## caesium tin bromide (Cmcm)
DFT-HSE06 results
calculated least direct gap: 2.67 eV